Computed values

Ti4NbIn3 (I4/mmm) by r2SCAN+rVV10 -> density 7.15 g/cm³, energy above competing phases 3 meV/atom, cohesive energy 4.54 eV/atom, states at Fermi level 0.48 per eV per atom
PbTh2C (R-3m, #166) by r2SCAN, with independent particles -> film's extinction coefficient k at 193 nm 1.69, film's refractive index n at 193 nm 1.34, thickness for an optical density of 3 at 193 nm 65 nm